scandium oxide (Ia-3), using the In2O3 cell parameters
functional: GGA-PBE
theoretical energy gap: 3.66 eV
experimental value: unstrained Sc2O3 (bixbyite, Ia-3): band gap = 6.3 eV

platinum (Fm-3m)
functional: GGA-PBEsol
ρ_calc: 21.52 g/cm³
nearest-neighbor distance averaged over all atoms: 2.772 Å
unit-cell parameter a: 3.920 Å
average distance from the Pt site to its 12 nearest neighbors: 2.772 Å
experimental value: density = 21.4 g/cm³ (cubic), a = 3.924 Å (fcc, 298 K)

InGa2N3 (I-4m2), ε_[001] = +1%, uniaxial
functional: PET-OMat-S (machine-learned potential)
lowest q = 0 optical phonon frequency ν_opt (minus sign if imaginary): 122.2 1/cm

SnC8Si (Cm)
functional: PET-OMat-S (machine-learned potential)
lowest q = 0 optical phonon frequency ν_opt (minus sign if imaginary): 158.8 1/cm

Pb2HfZrO6 (P4mm), -1.6% biaxial strain in the (110) plane
functional: GGA-PBEsol
volume: 13.9 A^3/atom

LiNbO2S (Cc)
functional: SevenNet-l3i5 (machine-learned potential)
volume: 13.9 A^3/atom

GeSiN2O (Cm), -2.25% biaxial strain in the (100) plane, other dimensions held
functional: PET-MAD-S 1.6 (machine-learned potential)
total energy per atom referenced to zero strain: 12.95 meV atom⁻¹
average in-plane stress (tensile positive): -7.315 GPa

FeGeSi (Cmmm), -2% equibiaxial strain in (001)
functional: GGA-PBEsol
average DOS within approximately ±0.4 eV of the Fermi level: 0.485 states/eV per atom
spin polarization ratio near the Fermi energy: -28.80 %
maximum site-projected spin moment: 1.044 μ_B
average in-plane stress (tensile positive): -8.394 GPa